Task: estimate the PBEsol result for Al6N3P2As in #156.
Answer: D(E) averaged from about 0.4 eV below to about 0.4 eV above EF 0.077 states/eV per atom

Q: What does revPBE give for Ta3CN2 in #38 (+0.5% (010) biaxial strain)?
A: The theoretical band-gap energy is 0.00 eV.

Task: estimate the PBEsol result for InGaAlP3 in Cm (+0.5% uniaxial strain along [010]).
Answer: maximum first-shell In–neighbour separation r_max 2.546 Å and mean ε_trans -0.127 %

Q: What does PBEsol give for Sc2InGaO6 in #146 (+0.5% (0001) biaxial strain)?
A: The theoretical minimum vertical band gap is 3.218 eV.